DFT results

## Li3Mn2NpSe6 (#12)
r2SCAN results
density of states at the Fermi level with spin-orbit coupling: 0.43 per eV per atom

## CrCoIr2 (#63)
r2SCAN results
density of states at the Fermi level with spin-orbit coupling: 0.65 per eV per atom
cohesion energy calculated with SO coupling: 5.36 eV atom⁻¹

## LaRhAu2 (#15)
r2SCAN results
density of states at the Fermi level with spin-orbit coupling: 0.35 per eV per atom

## ScMg3Pt12 (#123)
r2SCAN results
density of states at the Fermi level with spin-orbit coupling: 0.87 per eV per atom
cohesion energy calculated with SO coupling: 5.15 eV atom⁻¹

## BaPtTe (P-6m2)
r2SCAN+rVV10 results
density of states at the Fermi level with spin-orbit coupling: 0.06 per eV per atom

## Ag4HgCl8 (#2)
r2SCAN+rVV10 results
density of states at the Fermi level with spin-orbit coupling: 0.42 per eV per atom

## LaYSbTe (#160)
r2SCAN+rVV10 results
density of states at the Fermi level with spin-orbit coupling: 0.42 per eV per atom

## La2AuO4 (#139)
r2SCAN results
density of states at the Fermi level with spin-orbit coupling: 0.06 per eV per atom